At the PBE level, ordered Cs0.25K0.75F (space group Pm-3m) shows a speed of sound (shear waves, polycrystal) of 2.126 km s⁻¹ and a Θ_D (elastic) of 250.1 K. At the PBEsol level, InGaAlN3 (space group P3m1) (-0.8% (0001) biaxial strain) shows a speed of sound (shear waves, polycrystal) of 3.781 km s⁻¹ and a Θ_D (elastic) of 546.0 K. At the PBEsol level, ordered Cd0.25Hg0.75S (space group P-43m) shows a speed of sound (shear waves, polycrystal) of 1.525 km s⁻¹ and a Θ_D (elastic) of 174.5 K. Measurements on unstrained Si (Fd-3m) find a transverse speed of sound of 5.35 km/s (298 K, isotropic average from elastic moduli). Measurements on unstrained Si (diamond, Fd-3m) find a Debye temperature of 640 K (300 K). According to PBEsol, hexagonal diamond Si (-3% (10-10) biaxial strain) has a speed of sound (shear waves, polycrystal) of 4.763 km s⁻¹ and a Θ_D (elastic) of 590.9 K.